Computed values

Within RPBE//r2SCAN+rVV10, the etch step (*N)2(*NH)SiF + HF(g) + NH3(g) → (*N)(*NH)SiF2 + *NH + NH3(g) (HF breaking the Si-N back bond (to *N), with NH3 as the proton's relay) on a-Si₃N₄ with coverages of 4.3 nm⁻² for F and 4.3 nm⁻² for NH (at the silicon atom that originally has one 1.59 Å Si-F bond and 1.69, 1.80 and 1.84 Å Si-N bonds, losing the 1.84 Å bond, 1.16 nm² per cell) (remark: r2SCAN+rVV10 missed its lab check on barriers; its edge-sharing tetrahedra may be unusually reactive; one patch of a glass that a learned potential made; one site of one small amorphous model; the surface is metastable, as it has a lower form) is found to have an activation barrier (from the adsorbed state) of 0.74 eV, a transition-state energy (relative to the separated reactants) of -0.02 eV, a reverse barrier (from the adsorbed products) of 1.75 eV and an overall barrier (largest rise from any state to a later one, desorption included) of 0.74 eV.
The etch step *TiCl2 + *O + HF(g) + H2O(g) → *TiCl2-F + *O-H + H2O(g), where F is shared with Ti (HF splitting its H-F bond over TiCl2 and O, with H2O as the proton's relay) on chlorinated rutile TiO₂(110) (2.6 terminal Cl/nm², 2.6 bridging Cl/nm²) (initial bonds (Å) of one Ti at the site: O 1.83, O 1.84, O 1.96, O 2.01, Cl 2.47, Cl 2.50, cell area (nm²): 1.15) was studied in HSE06-D3(BJ)//r2SCAN+rVV10 (remark: not checked against measurements; a barrierless path may exist; a higher saddle may lie on the way; includes the strain of a crowded layer; sensitive to the slab's thickness; the barrier may be largely the molecule's release from another site; the saddle covers only a later part of the step), where its activation barrier (from the adsorbed state) equals 1.15 eV and its transition-state energy (relative to the separated reactants) equals -0.97 eV.
Within r2SCAN+rVV10, the reaction GeH2C4H9* → GeH3* + CH2C(CH3)2(g) (β-hydride elimination; the group's β H atom goes to the Ge atom that bore the alkyl) at the two atoms of one dimer (Ge-GeH2C4H9 and Ge-H) on otherwise H-covered Si(001)-2×1, with its top layer of Ge (cell area 2.36 nm²) (remark: not checked against measurements) is found to have an activation barrier of 3.28 eV and a reverse barrier (from the adsorbed products) of 2.24 eV.
Within r2SCAN+rVV10, the reaction Ge-H* + AlCl3 → Ge-Cl* + AlHCl2 (ligand's swap with surface hydrogen) on H-terminated Ge(100)-(2×1) with one H per dimer atom (1.28 nm² supercell) (remark: not checked against measurements) is found to have an activation barrier (from the adsorbed state) of 0.83 eV, a transition-state energy (relative to the separated reactants) of -0.03 eV, a reverse barrier (from the adsorbed products) of 0.30 eV and an overall barrier (largest rise from any state to a later one, desorption included) of 1.60 eV.
Within RPBE//r2SCAN+rVV10, the etch step *Ga + *NH + HF(g) + H2O(g) → *Ga-F + *NH-H + H2O(g) (HF splitting its H-F bond over Ga and NH, with H2O as the proton's relay) on GaN(101̄0) passivated with a single NH₂ on every outermost Ga and a single H on every outermost N (cell area 0.99 nm²) (remark: not checked against measurements; a lower path may exist) is found to have an activation barrier (from the adsorbed state) of 2.69 eV, a transition-state energy (relative to the separated reactants) of 1.93 eV and a reverse barrier (from the adsorbed products) of 0.23 eV.
Within r2SCAN+rVV10, the reaction O-H* + Ga(NMe2)3 → O-Ga(NMe2)2* + HNMe2 (first ligand exchange) on hydroxylated rutile SnO₂(110) with 4.7 on-top OH and 4.7 bridging OH per square nanometre (1.29 nm² supercell) (remark: this method missed its lab check on barriers; no saddle was found; sensitive to the slab's thickness; the barrier from the intact adsorbed state is unknown) is found to have an activation barrier (from the start of the path) of 0.00 eV.
Within HSE06-D3(BJ)//r2SCAN+rVV10, the reaction AsH3(g) → AsH2* + H* (dissociative adsorption; AsH2 goes to the Ge atom and H to the Sn atom) at the two atoms of one dimer (bare Ge and bare Sn) on otherwise H-covered Ge(001)-2×1 (2.56 nm² cell) (remark: r2SCAN+rVV10 missed its lab check on barriers; a lower path may exist) is found to have an activation barrier (from the adsorbed state) of 0.92 eV, a transition-state energy (relative to the separated reactants) of -0.03 eV and a reverse barrier of 1.62 eV.
The etch step *TaOCl + *Cl → TaOCl2(g) (the Ta is an adatom, and takes Cl from the terrace) on (110) surface of tantalum carrying 4.9 Cl per nm² on the terrace (1.23 nm² supercell) was studied in rev-vdW-DF2//r2SCAN+rVV10 (remark: not checked against measurements), where its activation barrier equals 0.48 eV and its reverse barrier (from an intermediate) equals 0.24 eV.
Within RPBE//r2SCAN+rVV10, the reaction O-Y(MeCp)2* + H2O → O-Y(MeCp)(OH)* + MeCpH (co-reactant's ligand exchange; following O-H* + Y(MeCp)3 → O-Y(MeCp)2* + MeCpH; the grafted Y is bonded to one O and one OH of the surface) on α-cristobalite SiO₂(101) with a single-silanol density of 4.9 nm⁻² (cell area 1.63 nm²) (remark: r2SCAN+rVV10 missed its lab check on barriers) is found to have an activation barrier (from the adsorbed state) of 0.87 eV, a transition-state energy (relative to the separated reactants) of 0.10 eV and a reverse barrier (from the adsorbed products) of 0.36 eV.
The reaction B-N + CH3OH → B-OCH3 + H-N of one molecule with one B-N bond in amorphous SiBCN with 8% H (modelled as Si28B24N54C8H10) (at one 1.44 Å bond picked as typical, with the attacked B bonded to 2 N and 1 C, and the leaving N to 2 B and 1 Si at angles of 117° and 121° to the bond) was studied in r2SCAN on r2SCAN+rVV10 geometries (remark: barely checked against measurements; the glass is a bond-switching model; other bonds change too; this glass's gap and easiest reactions may be those of defects; probably about 0.2 eV too low, to judge by coupled cluster on molecules; the attacked bond doesn't fully break), where its activation barrier (from the molecule's lowest state beside the bond) equals 1.81 eV.
The etch step H2O2(g) → H2O (near the surface, with no covalent bond to it) + O (on the site's own Si and its neighbour Si), with the surface's Si-Si (the named bond) parted (the first reaction of H2O2 near the Si-Si chain bond of (*Si)(*SiH)2Si(OH)) on slab of Si(110) whose top-layer atoms are each capped with one H (cell area 1.25 nm²) was studied in r2SCAN+rVV10 (remark: this method missed its lab check on barriers; a structure isn't fully relaxed; another bond may react more easily), where its activation barrier (from the adsorbed state) equals 0.75 eV, its transition-state energy (relative to the separated reactants) equals 0.33 eV and its reverse barrier equals 5.47 eV.
Within rev-vdW-DF2//r2SCAN+rVV10, the etch step CH3F(g) → CH3 (on 1 Au) + F (on 2 Au) (CH3F breaking its C-F bond) on bare gold (111) facet (1.16 nm² supercell) (remark: not checked against measurements; a structure isn't fully relaxed) is found to have an activation barrier (from the adsorbed state) of 2.09 eV, a transition-state energy (relative to the separated reactants) of 1.93 eV, a reverse barrier of 1.18 eV and an overall barrier (largest rise from any state to a later one) of 2.09 eV.
Within ωB97M-V//r2SCAN+rVV10, the reaction AsH3(g) → AsH2* + H* (dissociative adsorption; AsH2 goes to the Ga atom and H to the Sb atom) at two bonded surface atoms (bare Ga and bare Sb) on clean (110) surface of GaAs (1.35 nm² supercell) (remark: r2SCAN+rVV10 missed its lab check on barriers) is found to have an activation barrier (from the adsorbed state) of 1.44 eV, a transition-state energy (relative to the separated reactants) of 0.76 eV and a reverse barrier of 0.83 eV.
The ligand transfer F* + TiCl4 → Cl* + TiFCl3, which hands Cl to a top Y atom (originally bonded to 8 F) on YF₃(010) (1.66 nm² supercell) was studied in HSE06-D3(BJ)//r2SCAN+rVV10 (remark: r2SCAN+rVV10 missed its lab check on barriers; a higher saddle may lie on the way; a lower path may exist; the saddle may be that of another motion), where its activation barrier (from the start of the path) equals 0.55 eV, its transition-state energy (relative to the separated reactants) equals -0.53 eV and its reverse barrier (from the adsorbed products) equals 0.70 eV.
Within rev-vdW-DF2//r2SCAN+rVV10, the ligand transfer F* + AlH(CH3)2 → H* + AlF(CH3)2, which hands H to a top Li atom (originally bonded to 5 F) on LiF(100) (1.18 nm² cell) (remark: r2SCAN+rVV10 missed its lab check on barriers; no saddle was found; the ligand ends on another atom) is found to have an activation barrier (from the adsorbed state) of 1.77 eV.
Within r2SCAN on r2SCAN+rVV10 geometries, the reaction Si-Si + H2S → Si-SH + H-Si of one molecule with one Si-Si bond in silicon (amorphous, hydrogenated, 10 at.% H, cell formula H₁₂Si₁₀₈) (one site selected for a low TS, d(Si–Si) = 2.39 Å, neighbors: 4 Si (attacked atom), 4 Si (leaving atom), angles to the bond at the leaving atom = 94°, 120°, 124°) (remark: barely checked against measurements; a learned potential made the glass; other bonds change too; probably about 0.2 eV too low, to judge by coupled cluster on molecules) is found to have an activation barrier (from the molecule's lowest state beside the bond) of 0.78 eV.
The reaction Si-O + HF → Si-F + H-O of one molecule with one Si-O bond in Na₂Si₂O₅ glass (scission of a representative 1.67 Å bond, with 4 O around the attacked silicon and 2 Si subtending 128° at the leaving oxygen) was studied in PBE0-D3(BJ) on r2SCAN+rVV10 geometries (remark: barely checked against measurements; a learned potential made the glass; other bonds change too; probably about 0.2 eV too low, to judge by coupled cluster on molecules; the search is unsure in glasses with a metal; the highest of 2 saddles; includes the molecule's move from another atom, where it may react more easily), where its activation barrier (from the molecule's lowest state beside the bond) equals 1.73 eV.
Within rev-vdW-DF2//r2SCAN+rVV10, the reaction H2O(g) → OH* + H* (dissociative adsorption; OH goes to the Al atom and H to the Sb atom) at two bonded surface atoms (bare Al and bare Sb) on clean (110) surface of AlSb (1.61 nm² supercell) (remark: r2SCAN+rVV10 missed its lab check on barriers) is found to have an activation barrier (from the adsorbed state) of 1.02 eV, a transition-state energy (relative to the separated reactants) of -0.05 eV and a reverse barrier of 0.81 eV.
Within r2SCAN on r2SCAN+rVV10 geometries, the reaction Zn-O + NH3 → Zn-NH2 + H-O of one molecule with one Zn-O bond in InGaZnO₄ glass (attack on Zn in one ZnO5 unit, breaking a representative 1.97 Å bond to O with 1 Zn and 3 In neighbors at 92°, 115° and 139° to that bond) (remark: barely checked against measurements; a learned potential made the glass; other bonds change too; probably about 0.2 eV too low, to judge by coupled cluster on molecules; the search is unsure in glasses with a metal; includes the molecule's move from another atom, where it may react more easily; the attacked bond doesn't fully break) is found to have an activation barrier (from the molecule's lowest state beside the bond) of 1.87 eV.
The etch step *Ga + *OH + HCl(g) → *Ga-Cl + H2O(g) (HCl turning OH into H2O) on GaAs(110) with Ga–OH and As–H termination, one ligand per top-layer atom (1.35 nm² supercell) was studied in rev-vdW-DF2//r2SCAN+rVV10 (remark: not checked against measurements; a higher saddle may lie on the way; the saddle covers only a later part of the step; the surface is metastable, as it has a lower form), where its activation barrier (from the start of the path) equals 0.12 eV, its transition-state energy (relative to the separated reactants) equals -0.73 eV and its overall barrier (largest rise from any state to a later one, desorption included) equals 0.50 eV.
Within ωB97M-V//r2SCAN+rVV10, the reaction SbH3(g) → SbH2* + H* (dissociative adsorption; SbH2 goes to the In atom and H to the As atom) at two bonded surface atoms (bare In and bare As) on clean InAs(110) (1.57 nm² cell) (remark: r2SCAN+rVV10 missed its lab check on barriers) is found to have an activation barrier (from the adsorbed state) of 1.37 eV, a transition-state energy (relative to the separated reactants) of 0.72 eV and a reverse barrier of 1.34 eV.
The reaction Pt(MeCp)Me3 → C9H15Pt* + H* (dissociative adsorption) on uncovered Pt(111) surface (1.07 nm² supercell) was studied in rev-vdW-DF2//r2SCAN+rVV10 (remark: r2SCAN+rVV10 missed its lab check on barriers; a more strongly bound state lies off this path; its electronic state is in doubt), where its activation barrier (from the adsorbed state) equals 0.79 eV and its overall barrier (largest rise from any state to a later one) equals 0.79 eV.
Within rev-vdW-DF2//r2SCAN+rVV10, the reaction H(g) + CH3* → CH4(g) (abstraction by a radical) at a surface Si atom at a step's edge on otherwise H-terminated 4H-SiC(0001̄) with bilayer steps (with an H-terminated Si neighbour, 2.62 nm² supercell) (remark: r2SCAN+rVV10 missed its lab check on barriers) is found to have an activation barrier (from the adsorbed state) of 0.67 eV, a transition-state energy (relative to the separated reactants) of 0.57 eV, a reverse barrier (from the adsorbed products) of 1.95 eV and an overall barrier (largest rise from any state to a later one, desorption included) of 0.67 eV.
The reaction Y-O + NH3 → Y-NH2 + H-O of one molecule with one Y-O bond in Y₂O₃ glass (for one 2.12 Å bond chosen for a low-energy transition state, attacked Y bonded to 5 O, leaving O bonded to 4 Y at 96°, 98° and 160° to that bond) was studied in PBE0-D3(BJ) on r2SCAN+rVV10 geometries (remark: barely checked against measurements; a learned potential made the glass; other bonds change too; probably about 0.2 eV too low, to judge by coupled cluster on molecules; the search is unsure in glasses with a metal; next to no barrier is left with zero-point energy; the attacked bond doesn't fully break), where its activation barrier (from the molecule's lowest state beside the bond) equals 0.06 eV.